Ta2CuC (tantalum copper carbide) (P63/mmc) by GGA-PBEsol -> calculated electronic band gap 0.0 eV
CaPbSe2 (calcium lead selenide) (R-3m) by HSE06 with spin-orbit coupling where it matters, averaged at 300 K -> avg. m_h* at the HSE06 level 0.29 m_0
LaY3NiTe4 (R3m) by r²SCAN -> spectral bandwidth of optical hyperbolicity 0.00 eV, metric chroma (C*) 6, lightness L* 61, CIELAB red–green component -6, CIE 1976 colour parameter b* -1, minimum ħω_p over polarizations 4.79 eV
MnSiN2 (Pna21) by r²SCAN -> highest longitudinal piezoelectric charge constant 3.2 pC/N, largest e_33 over all crystal orientations 0.69 C m⁻², maximum e31,f 0.80 C m⁻², d_h 0.7 pC/N, algebraically smallest principal piezoelectric strain constant under a polar-axis field -2.5 pC/N, maximum shear piezoelectric coefficient 4.9 pC/N